Simulation summary

r²SCAN gives an Ag-for-Bi substitution (Ag_Bi) (next to 1 Bi and 3 Pd) in PtPd₃Bi₈ (R3̄, rhombohedral) (1 out of 16) a N(E) within ~0.4 eV of E_F of 0.438 states/eV per atom.
GGA-PBEsol predicts that Rb3TlLa2In2O8 (C2/m) has a cell volume per atom of 17 Å^3/atom.
r²SCAN predicts that the (110) Pt₅Ge surface (C2/m, monoclinic) (d_slab = 8.9 Å) has a surface energy of 1.5 J/m².
r²SCAN predicts that a Sn-for-Cr substitution (Sn_Cr) in Tl₂Cr₂PbO₈ (R3̄m, rhombohedral) (1 out of 4) (remark: doubtful) has a substitutional energy of 5.4 eV.
r2SCAN+D4 predicts that a neutral Al-on-Ga antisite (site 3 of 4) in Ga2AlN2As (Pm) (24-atom cell, from the pure elements) has a defect formation enthalpy ΔH_f of -1.1 eV.
GGA-PBEsol predicts that the (010) surface of SrGaBi (Pnma) (9.7 Å film) has a work function of 3.7 eV.
mBEEF predicts that a neutral In vacancy (V_In) (site 7 of 8) in ordered InTe₀.₁₂₅S₀.₂₅Se₀.₆₂₅ (P3m1, trigonal) (48-atom simulation cell, with respect to the elemental phases) (remark: doubtful: it includes the strain energy of another functional's geometry) has a defect formation enthalpy ΔH_f of 2.9 eV.
PBEsol+SOC predicts that the (001) surface of CoPd2 (Immm) (4.0 Å film) has a N(E) within ~0.2 eV of E_F of 1.627 states/eV per atom, a maximum local spin moment of 2.056 Bohr magnetons and a largest absolute orbital contribution to an atom's magnetic moment of 0.110 Bohr magnetons.
PBEsol+SOC predicts that the (001) MnCoPt₂Ni₂ surface (P2/m, monoclinic) (d_slab = 19.0 Å) has a N(E) within ~0.2 eV of E_F of 1.099 states/eV per atom, a maximum local spin moment of 3.429 Bohr magnetons and a largest absolute orbital contribution to an atom's magnetic moment of 0.087 Bohr magnetons.
revM06 gives a neutral Al vacancy in SrAl2Te4 (Cccm) (28-atom cell) (remark: doubtful) a calculated widest band gap in the vicinity of the Fermi level of 0.480 eV, a total spin magnetic moment of the cell of 0.000 Bohr magnetons and a maximum local spin moment of 0.000 Bohr magnetons.
BLYP gives a neutral Si vacancy (next to 4 Si) in a sheet of Si2Se (24-atom cell, Se-rich) (remark: doubtful: it includes the strain energy of another functional's geometry) a defect formation enthalpy ΔH_f of 1.5 eV.
r²SCAN predicts that an Ag-for-Hg substitution (Ag_Hg) in ordered Cd₀.₅Hg₀.₅Se₀.₂₅Te₀.₇₅ (P4̄m2, tetragonal) (1 out of 8) has a substitutional energy of 0.5 eV.
GGA-PBEsol gives a neutral Si vacancy (V_Si) (site 2 of 3) in Ca₂IrPt₃Si₄ (P4̄m2, tetragonal) (supercell size: 30 atoms) a N(E) within ~0.4 eV of E_F of 0.407 states/eV per atom.
r2SCAN+rVV10 predicts that a neutral Ag vacancy (V_Ag) in Sc₂MnAgC (P4/mmm, tetragonal) (supercell size: 30 atoms) (remark: not the ground state) has a N(E) within ~0.4 eV of E_F of 0.541 states/eV per atom, a spin polarisation in the vicinity of the Fermi level of -10.89 %, a total spin magnetic moment of the cell of 17.42 Bohr magnetons and a maximum local spin moment of 3.259 Bohr magnetons.
DFT-LDA gives a neutral Fr vacancy (V_Fr) in Fr₂PdBr₆ (Fm3̄m, cubic) (supercell size: 36 atoms) (remark: doubtful) a total spin magnetic moment of the cell of 0.997 Bohr magnetons.
r²SCAN predicts that the (001) NpAs surface (Fm3̄m, cubic) (d_slab = 8.6 Å) has a work function of 3.6 eV.
r²SCAN predicts that the (001) CoNi₂Al₂ surface (I4/mmm, tetragonal) (d_slab = 14.4 Å) has a surface energy of 2.5 J/m².
MS1 gives In substituting for Si in Hf2ZrSiC4 (P3m1) (1 in 4) (remark: doubtful: it includes the strain energy of another functional's geometry) a substitutional energy of 1.5 eV.
r2SCAN+rVV10 predicts that MAX-phase Mo₂GaC has a N(E) within ~0.4 eV of E_F of 0.549 states/eV per atom.
r²SCAN gives the (110) ordered In₀.₅Al₀.₅Bi surface (I4̄2d, tetragonal) (d_slab = 7.0 Å) an electron affinity (EA) of 4.3 eV.
WC predicts that ordered Cd₀.₆Zn₀.₄Te₀.₈Se₀.₂ (Cm, monoclinic) has an electron effective mass m* of 0.06 m0.
r²SCAN gives a Cu-for-Si substitution (Cu_Si) in thortveitite-type In₂Si₂O₇ (1 out of 6) a length of lattice vector a of 6.617 Å, a lattice constant b of 8.693 Å, a c lattice constant of 4.759 Å, a mean dopant-site bond length (CN = 4) of 1.801 Å and a ΔV_atom/V_atom of 1.371 %.
GGA-PBEsol predicts that LiGe₂As₃ (Imm2, orthorhombic) has a N(E) within ~0.4 eV of E_F of 0.116 states/eV per atom, a G_H of 21.68 GPa, a Young's modulus (Voigt–Reuss–Hill average) of 56.33 GPa, a ν_H of 0.299, an aggregate compressional wave velocity V_P of 4.070 km/s and a S-wave velocity of the polycrystalline material of 2.178 km/s.
GGA-PBEsol predicts that BaCaPb (P4/nmm, tetragonal) (remark: doubtful: the gap is so narrow that the bands may be crossed or inverted) has a calculated E_g of 0.1 eV.
GGA-PBEsol gives the (110) surface of Mo2GeSi3 (P4mm) (9.1 Å film) a surface energy of 2.3 J/m².
GGA-PBEsol predicts that Hg₃Mg₆SeS₅Te₃ (P31m, trigonal) has a cell volume per atom of 27 Å^3/atom.
HSE gives the (100) surface of Y2Ni2Cu3 (C2/m) (13.2 Å film) (remark: doubtful: it includes the strain energy of another functional's geometry) a surface energy of 1.1 J/m².
GGA-PBEsol gives neutral antisite Mo on the Zr sublattice (Mo_Zr) in ZrNbMo (Imma, orthorhombic) (supercell size: 36 atoms) a N(E) within ~0.4 eV of E_F of 0.947 states/eV per atom.
GGA-PBEsol predicts that the (101̄1) ScCr₆Ge₆ surface (P6/mmm, hexagonal) (d_slab = 7.6 Å) (remark: doubtful: the cells may be in different spin or electronic states, so their differences needn't come from the stated change) has a surface energy of 1.9 J/m².
r²SCAN predicts that La₃SbO₃ (C2/m, monoclinic) has a calculated E_g of 1.0 eV.
r2SCAN+rVV10 predicts that the (100) surface of RbAgO2 (Cmcm) (11.6 Å film) has an electron affinity (EA) of 3.2 eV.
DFT-LDA gives the (100) ordered Cs₀.₅Rb₀.₅HCl₂ surface (I422, tetragonal) (d_slab = 14.3 Å) a calculated smallest direct gap of 4.850 eV.